Computed values

compound	case	functional	remark	position of the +2/+1 charge transition level relative to the valence-band maximum of 4H-SiC [eV]
interstitial C near the polar-face SiO2/4H-SiC interfaces, model 3	4.9 Å past interface 1 into amorphous SiO2 on the 4H-SiC(0001) Si face, bonds to 1 O and 1 Si when charged +2, to 1 O and 2 Si when charged -1	TASK	one site in one model; a metastable level in HSE06; includes a wider rearrangement of the stack; the defect moves or rebonds away from this site; not converged with the cell's size; its depth differs with its charge; the same calculation in HSE06 missed its lab check	0.71